crystal  symmetry  case  theory  remark  result  expt.
Ga4TeSe2S  No. 156  P at the Te position, site fraction 1/4  PBE+D3(BJ)  -  lattice constant a 3.780 Å; lattice constant c 15.78 Å; mean distance from the doped site to its 3 nearest neighbours 2.320 Å; change in volume per atom -2.788 %  -
ZnMgO2  No. 115  Ag at the Mg position, site fraction 1/8  HSE06@PBE  -  calculated widest gap near the Fermi level 1.753 eV; calculated gap between filled and empty levels 1.085 eV; net spin moment of the cell 1 μB; largest spin moment on one atom 0.323 μB  Mg0.5Zn0.5O (alloy): band gap = 4.5 eV (film, metastable solid solution)
Zn5Mg2O7  No. 160  Ga at the Zn position (site 5 of 5), site fraction 1/15  WC  doubtful: it includes the strain energy of another functional's geometry  substitution energy 0.11 eV  -
VSiC2  P63mc  neutral Si-on-C antisite (next to 3 Si and 1 V), 32-atom cell, from the pure elements  LDA  doubtful: it includes the strain energy of another functional's geometry  formation energy 2.10 eV  -
WC-type molybdenum mononitride(11-20)  -  4.3 Å thick film  PBEsol  -  density of states within about 0.2 eV of the Fermi level 0.746 states/eV per atom  -
GaInSe2  No. 8  -  PBE+D3(BJ)  -  hole mass (harmonic mean over directions) 0.151 m_e  -
MoSSe  No. 62  nanosheet, 2-layer stack  LDA  -  electron affinity 4.32 eV  -
AgLiCl2  No. 123  -  PBEsol  -  electron effective mass 0.29 m_e  -
NbTaO5  No. 26  -  SevenNet-0 (machine-learned potential)  -  energy of mixing from Ta2O5 and Nb2O5 in the Pbam structure 2.396 meV/atom  -
Tl6Al2Ga4S3Se9  Cm  -  PBE+D3(BJ)  doubtful: the gap is so narrow that the bands may be inverted  hole mass (harmonic mean over directions) 0.230 m_e  -
SnGaIn2Ti12  No. 187  -  PET-MAD-S 1.6 (machine-learned potential)  -  bulk modulus 117 GPa  -
alpha-quartz silica(0001)  No. 152  16.4 Å thick film  PBEsol  -  surface energy 2.38 J/m2  SiO2 (quartz, P3121): mean surface energy = 0.78 J/m² (powder)
lead metastannate(110)  No. 63  12.4 Å thick film  PBEsol  -  electron affinity 3.91 eV  -
AlInSc6N8  No. 47  neutral missing N atom (next to 2 Al and 4 Sc), 32-atom supercell  PBE  -  mean outward shift of the defect site's first shell of neighbours 0.086 Å; largest shift of a host atom 0.119 Å  -
BiSb3Te6  Pm  sheet, 2 layers  PBE+D3(BJ)  -  cleavage energy 0.45 J/m2  -
MoNbN2  No. 25  neutral Nb-on-Mo antisite, 32-atom cell, chemical potentials of the pure elements  SevenNet-0 (machine-learned potential)  -  formation energy -1.27 eV  -
HfSSe  P2/m  sheet, 2 layers  PET-OMAD-S+D3(BJ) (machine-learned potential)  -  cleavage energy 0.72 J/m2  -
In3Al2GaN6  Cm  -  PET-OMat-S (machine-learned potential)  -  shear modulus (Hill average) 79.09 GPa; Young's modulus (Hill average) 201.1 GPa; highest zone-centre vibration of the computed cell 706.8 cm⁻¹; energy of mixing from InGaN2 and InAlN2 in the Cm structure -1.615 meV/atom; Poisson's ratio (Hill average) 0.271; Vickers hardness (empirical estimate) 11.94 GPa  -
Al2GaInN4  No. 111  C at the N position, site fraction 1/16  PBEsol  -  net spin moment of the cell 1 μB; largest spin moment on one atom 0.302 μB  -
B2NP(11-20)  No. 160  7.2 Å thick film  PBEsol  -  electron affinity 4.93 eV  -
Au2Pd(001)  No. 63  8.2 Å thick film  PBE  -  mean distance to the nearest neighbour 2.843 Å; distance between the film's outermost nuclei 6.153 Å; shortest distance between two atoms 2.828 Å  -
VMoN2  P-6m2  (11-20) surface, 4.2 Å film  LDA  doubtful: it includes the strain energy of another functional's geometry  surface energy 3.24 J/m2  -
polar orthorhombic hafnium oxide(100)  No. 29  7.9 Å thick film  MACE-MPA-0 (machine-learned potential)  -  surface energy 1.04 J/m2  -
AuPt3  No. 15  -  PBE  doubtful: it includes the strain energy of another functional's geometry  formation energy 0.08 eV/atom  -